Simulation summary

Hf2SC MAX phase (P63/mmc) | DFT-PBEsol | volume: 14.6 Å^3/atom